Calculated properties

| compound | space group | theory | density of states within about 0.2 eV of the Fermi level [states/eV per atom] | shear modulus (Hill average) [GPa] | Young's modulus (Hill average) [GPa] | elastic constant C11 [GPa] | elastic constant C12 [GPa] | elastic constant C13 [GPa] |
|---|---|---|---|---|---|---|---|---|
| MgYScCo$_{2}$ | I$\bar{4}$m2, no. 119 | PBEsol | 0.574 | 33.22 | 88.74 | 118.5 | 76.66 | 64.78 |